Within RPBE + transition-state theory with a kT/h prefactor, near-interfacial oxygen vacancy in the Si4O5N2/Si(001) system (1.9 Å into the amorphous Si4O5N2 from interface 1, total charge 0, reaction: among the atoms of Si-Si + H2O, a step that breaks Si-Si and O-H and forms Si-H and Si-H) (remark: one path at one site in one model; a more direct path may be much lower; not checked against measurements) is found to have a common logarithm of the forward rate coefficient in s⁻¹, with zero-point correction, at 125 °C of 5.4, a common logarithm of the forward rate coefficient in s⁻¹, with zero-point correction, at 400 °C of 8.7, a log10 of the ZPE-corrected reverse rate constant in s⁻¹ at 125 °C of 6.3 and a log10 of the ZPE-corrected reverse rate constant in s⁻¹ at 400 °C of 9.3.

the gas-phase reaction Al(CH3CH(CH2)CH3)3 → AlH(CH3CH(CH2)CH3)2 + CH3C(CH2)CH3 was studied in r2SCAN+rVV10//PBE0-D3(BJ) (remark: the same calculation in ωB97M-V missed its lab check), where its molar reaction enthalpy at 298 K equals 109.2 kJ/mol.

Within LAK + defect scattering theory, interstitial B in CoSi (space group P213) (remark: not checked against measurements; only the initial slope, as a whole at.% may add far less; may not be converged with the cell's size) is found to have a dilute-limit defect resistivity per at.% of 890 μΩ cm per at.%.

Within r2SCAN-D4//ωB97X-D3(BJ), the splitting of a free SiBrI molecule into neutral SiI and Br fragments (remark: not checked against measurements) is found to have a BDE(0 K) of 3.63 eV.

An O atom (neighbours Zn at 1.91 Å (which has 4 O), In at 2.09 Å (5 O), In at 2.18 Å (6 O), In at 2.27 Å (6 O)) in amorphous InGaZnO4 (defect-free, quenched sample 4, 1 eV broadening, energy scale calibrated to ZnO's measured peak) was studied in LAK with a full core hole on r2SCAN geometries (remark: such values missed their lab check; a learned potential made the glass), where its oxygen K-edge XAS onset (0.25 Mb cross-section threshold) equals 532.05 eV, its spectral centroid Ec of the oxygen K-edge absorption in the range 528 to 548 eV equals 538.41 eV, its energy of the 1st of 3 peaks in the oxygen K-edge X-ray absorption spectrum equals 534.0 eV, its O K-edge NEXAFS peak energy (2nd peak out of 3) equals 537.2 eV and its photon energy at the 3rd of 3 O K-edge absorption maxima equals 539.6 eV.

the second transition state in the aqueous cleavage of the Si-Ge bond of SiH(OH)2-GeH3 (a cluster model of SiGe) by water (3 further explicit waters, in pure water, associative path; at this point: Si-Ge breaks) was studied in B3LYP-D4/C-PCM, where its Si–Ge(leaving group) distance equals 3.253 Å and its modulus of the imaginary frequency ωi equals 90 cm^-1.

Pt3LiB (space group P-62m) (DFT-r2SCAN optimised crystal structure) was studied in HSE06 + Boltzmann transport with a constant mean free path (remark: the same calculation in r2SCAN missed its lab check; so anisotropic that a polycrystal's value can lie far from the mean), where its ordinary low-field Hall coefficient RH for B ∥ a at 295 K (negative for electrons) equals 0.980 ×10⁻¹⁰ m³/C, its low-field ordinary Hall coefficient RH at 295 K for B ∥ c equals -7.88 ×10⁻¹⁰ m³/C and its direction-averaged ordinary low-field Hall coefficient RH at 295 K (negative for electrons) equals -1.97 ×10⁻¹⁰ m³/C.

Within rev-vdW-DF2, the reaction Mo(CH2CHCHCH2)3(g) + 3 chd(g) → Mo(s) + 3 cyclo[CH2CH2CH2CH2CHCH](g) + 3 CH2CHCCH(g) (chd: 1,3-cyclohexadiene) (remark: this method missed its lab check, putting depositions too far uphill) is found to have an electronic contribution to the reaction energy of 2.82 eV, a Gibbs free energy change at 200 °C for gaseous reactants and products each at 1 bar of 0.62 eV, a Gibbs free energy change at 300 °C for gaseous reactants and products each at 1 bar of 0.19 eV and a Gibbs free energy change at 400 °C for gaseous reactants and products each at 1 bar of -0.24 eV.

the reaction SiClCH3* → SiCH3* + Cl* on Si-terminated IrSi(011) (axes b < a < c) was studied in rev-vdW-DF2, where its Si–Cl distance in the transition state, breaking bond equals 3.44 Å, its transition-state imaginary-mode wavenumber with immobile slab atoms, sign dropped equals 102 cm^-1, its q_ads(TS), net Bader charge equals 0.46 e and its ΔZPE‡ (forward) equals -0.02 eV.

A hydrogen interstitial defect complexed with a hydrogen interstitial defect in periclase (MgO) (charge +1, spin 1/2, about D2h symmetry, nucleus: Mg with 2 H at 1.91 Å and 4 O at 1.95 to 2.07 Å, 2.51 Å from the atom with the most spin, mean of 2 alike) was studied in PBEsol on HSE06 geometries (remark: this charge is never the stable one; the isotropic part lacks core polarization), where its isotropic HFCC of magnesium-25 equals -20.0 MHz and its anisotropic ²⁵Mg hyperfine coupling constant b (A∥ = a + 2b) equals -1.66 MHz.

Within ωB97M-V//r2SCAN+rVV10, the reaction Al(TMEDA)* + 3 F* → Al vacancy + AlF3(TMEDA)(g) (TMEDA = tetramethylethylenediamine) at a top Al atom (originally bonded to 2 O and 2 F) on amorphous-phase Al2O3, θ(F) = 7.2 nm⁻² (1.11 nm² surface cell) (remark: not checked against measurements; one patch of a glass that a learned potential made; the surface is metastable, as it has a lower form) is found to have an etch product desorption energy of 3.22 eV.

an O vacancy in the near-interface region of crystalline monoclinic HfO2(001) on amorphous SiO2 (at a depth of 2.0 Å in amorphous SiO2 from interface 1, 2-fold coordinated by Si) was studied in HISS (remark: one site in one model; a nearby site is lower; a lower state of another sort isn't counted; the same calculation in HSE06 missed its lab check), where its Hubbard U of the defect level, U_eff, with q = +1 as the middle charge state equals -0.08 eV.

Within optB88-vdW//r2SCAN+rVV10, the reaction [C4H9S]* + Ru(tmm)(CO)3 → [C4H9S]Ru(tmm)(CO)2* + CO (Ru(tmm)(CO)3 = tricarbonyl(trimethylenemethane)ruthenium) at a full inhibitor layer of butanethiol (bound by BuSH + OH* → C4H9S* + H2O; 3.3 per nm²) on a-HfO2 with a surface OH coverage of 6.7 per nm² (1.19 nm² supercell) (remark: not checked against measurements; one patch of a glass that a learned potential made) is found to have a ΔE, separated reactants → adsorbed products of 0.19 eV and an energy of the separated products relative to the separated reactants of 0.20 eV.

Within LAK on r2SCAN geometries, an O atom (neighbours Ga at 1.85 Å (which has 4 O), Zn at 1.97 Å (4 O), Zn at 2.00 Å (3 O), Zn at 2.41 Å (5 O); 3.09 Å from the defect) at an O vacancy (charge +1; the missing O was bonded to 4 Zn; nearest metals Zn at 1.5 Å, Zn at 2.0 Å, Zn at 2.0 Å, Zn at 2.9 Å and Zn at 3.5 Å) in gallium zinc oxide (amorphous, 1 Ga per 5 Zn) (remark: not checked against measurements; a learned potential made the glass; this form is never the stable one in HSE06) is found to have a ¹⁷O isotropic hyperfine coupling constant of -19.2 MHz, a smallest-magnitude ¹⁷O A-tensor principal component of -12.1 MHz, a principal ¹⁷O hyperfine coupling constant of intermediate magnitude of -12.2 MHz and a largest-magnitude principal component of the oxygen-17 hyperfine interaction of -33.3 MHz.

(Mg, O)-codoped zb-AlN (Mg on 4.17% of cation sites, O on 4.17% of anion sites) (0 GPa, Al46Mg2N46O2 quasirandom supercell, single configuration) was studied in r2SCAN meta-GGA (remark: the same calculation in HSE06 missed its lab check), where its calculated energy band gap (counting any defect levels) equals 3.71 eV.

The reaction SiCl4 → SiCl3* + Cl* on bare Si(100) slab with buckled Si–Si dimers in p(2×2) periodicity (at a gas pressure of 10 Pa, in a 1.18 nm² simulation cell) was studied in transition-state theory on r2SCAN+rVV10 (remark: this method missed its lab check on sticking probabilities; a by-product's leaving isn't counted; a lower path may exist; the path was followed in a higher electronic state; with estimated vibrations), where its log10(r_net / s⁻¹) per site at 150 °C, competing reactions neglected equals 0.3, its log10(r_net / s⁻¹) per site at 250 °C, competing reactions neglected equals 0.4, its log10(r_net / s⁻¹) per site at 350 °C, competing reactions neglected equals 0.5 and its log10(r_net / s⁻¹) per site at 450 °C, competing reactions neglected equals 0.7.

Cl on Al's site in Al3Ni (space group Pnma) (the 4c Al site) was studied in LAK + defect scattering theory (remark: not checked against measurements), where its isotropic average of the dilute-limit defect resistivity per at.% equals 38.0 μΩ cm per at.%.

A Zn atom (bonded to 5 O; 2.48 Å from the defect) at interstitial H (charge -1; as a hydroxyl; nearest metals Zn at 2.5 Å, Zn at 2.6 Å, Ga at 2.7 Å, In at 2.8 Å and Ga at 3.0 Å) in amorphous phase of In-Ga-Zn-O with 2:1:1 cation stoichiometry was studied in r2SCAN meta-GGA (remark: not checked against measurements; a learned potential made the glass; the structure isn't a minimum in HSE06; metals trap two of the electrons, and in HSE06 such forms are almost never as stable as charge +1; includes a lasting rearrangement of the glass; without the cell's charged background, about 0.2 eV higher per unit of positive charge; with the core hole its sign may differ), where its Zn 1s BE shift (initial state only) vs. mean Zn BE of the defect-free film equals -0.27 eV and its initial-state Zn 1s core-level shift (CLS) from the same atom's binding energy in the pristine structure equals 0.03 eV.

gaseous HfCp(NMe2)2⁺ (singlet, cation of: (cyclopentadienyl)bis(dimethylamido)hafnium) was studied in ωB97X-D3(BJ), where its θ(N–Hf–N) equals 111 degrees.

Within harmonic transition-state theory on rev-vdW-DF2, the reaction HI* → H* + I* on Ni/Si-terminated NiSi(010) (axes b < a < c) (remark: this method missed its lab check on barriers; no saddle was found on the path) is found to have a log10 of the forward rate constant in s⁻¹ at 200 °C of 12.8, a log10 of the forward rate constant in s⁻¹ at 300 °C of 13.0, a log10 of the forward rate constant in s⁻¹ at 400 °C of 13.1, a log10 of the site-normalized backward rate constant in s⁻¹ at unit coverages, 300 °C of -0.2 and a log10 of the probability of reaction per surface impingement from the gas at 300 °C of 0.0.

Within transition-state theory on r2SCAN+rVV10, triisobutylaluminium adsorbed on bare W(110) (1.48 nm² cell) is found to have an Arrhenius activation energy for molecular desorption (250 °C) of 3.16 eV, a log10 of the prefactor of molecular desorption in s⁻¹ at 250 °C of 21.2, a log10 of the molecular desorption rate constant in s⁻¹ at 150 °C of -16.5, a log10 of the molecular desorption rate constant in s⁻¹ at 250 °C of -9.2, a log10 of the molecular desorption rate constant in s⁻¹ at 350 °C of -4.4 and a log10 of the molecular desorption rate constant in s⁻¹ at 450 °C of -0.9.

Within LAK on r2SCAN geometries, a 3C-SiC crystal (F-43m) with 1.8×10²¹ antimony atoms per cubic centimeter incorporated on 3.7% of its silicon sites (neutral dopants in a periodic supercell, undoped r2SCAN lattice parameters, without SOC) (remark: not checked against measurements) is found to have a Fermi energy referenced to the CBM (RBA, dopant-free host, same electron density) of 0.694 eV and a D(EF) for rigid bands of the pure host at matched electron density of 4.4e+21 per eV per cm³.

a free-standing (112) slab of tetragonal (P42/nmc) Hf0.5Zr0.5O2 with 8 cation layers (indexed on a 3.6 × 3.6 × 5.2 Å cell, Hf and Zr in alternate planes, with 1 × (3 O replaced by 2 N) on each face per 37 Å² cell) was studied in r2SCAN+rVV10 (remark: not checked against measurements; it may have no barrier to the lower form; only metastable), where its surface stress along the 5.06 Å cell edge (tensile positive) equals -3.89 N/m, its τ⊥ (surface stress normal to the 5.06 Å cell edge, tension positive) equals 4.87 N/m and its shear surface stress along the 5.06 Å cell edge (absolute value) equals 0.28 N/m.

An O atom (in O3; bonded to 2 O) of reacted O3 (turned into CH3O3 (with CH3 from the slab, on Si)) on α-cristobalite SiO2(101) slab terminated by 2.4 Me3SiO and 2.4 OH groups per nm² of surface (adsorbate coverage of 0.61 per nm²) was studied in PBEsol ΔSCF on r2SCAN+rVV10 geometries (remark: its lab check passed, but had no case like this; one of several forms of this termination; other products may be lower; less sure, as electrons probably drifted into a level that the hole pulls down), where its O 1s core-level binding energy (CLBE, from the surface's pre-adsorption vacuum level, aligned to one measured peak) equals 539.84 eV and its binding energy offset of the oxygen 1s photoemission peak from the substrate's own peak equals 2.61 eV.